Co2AsTe2, sheet, two layers, turned 180°, Te over Te
functional: r2SCAN+rVV10
DOS within ~0.2 eV of EF: 0.444 states/eV per atom
interlayer binding energy Eb of the two sheets: 0.251 J m⁻²

Pt2B (space group P6_3/mmc)
functional: LDA
average volume per atom: 12.4 A^3/atom

cadmium germanium nitride (CdGeN2) (space group I-42d)
functional: PET-OMAD-S (machine-learned potential)
formation enthalpy: -0.10 eV per atom

Co2Al2Ge (space group P-3m1)
functional: SevenNet-l3i5 (machine-learned potential)
B0: 149 GPa

scandium niobate (ScNbO4) (space group P2_12_12)
functional: PBEsol
B0: 184 GPa

TiTaCN (space group C2/m)
functional: PBEsol
DOS within ~0.4 eV of EF: 0.362 states/eV per atom

TiSeS (space group Imma), 1 + 1 superlattice
functional: PBEsol
average volume per atom: 19.8 A^3/atom

PdCd2Cu2Au2 (space group Pm), m/n superlattice, m = 2, n = 2
functional: r2SCAN
DOS within ~0.4 eV of EF: 0.303 states/eV per atom

Pb5SnSe6 (space group P4/mmm)
functional: PET-MAD-S 1.6 (machine-learned potential)
formation enthalpy: -0.64 eV per atom

Rb2CuAuC4 (space group P4/mmm), m/n superlattice, m = 1, n = 1
functional: PET-MAD-S 1.6 (machine-learned potential)
elastic constant C44: 0.89 GPa
Hill-averaged Poisson ratio: 0.299

AlB2-type lutetium diboride (space group P6/mmm)
functional: HSE12s
elastic constant C33: 379.5 GPa
elastic constant C44: 188.3 GPa
Hill-averaged Poisson ratio: 0.118
polycrystalline longitudinal elastic wave velocity vl: 6.711 km/s
isotropic aggregate VS: 4.416 km/s
Debye temperature from elastic constants: 642.5 K

NbCd3 (space group Pm-3m)
functional: PET-OMat-S (machine-learned potential)
formation enthalpy: 0.13 eV per atom